- bare (110) face of tungsten, reaction C4H10N* → C4H9* + HN* at a full inhibitor layer of butylamine (bound by BuNH2 → C4H10N* + ½ H2; 6.1 per nm²), 1.48 nm² surface unit cell: r2SCAN+rVV10 N–C separation at the saddle point for the bond that breaks 2.09 Å, lower limit of the transition-state imaginary frequency 556 cm-1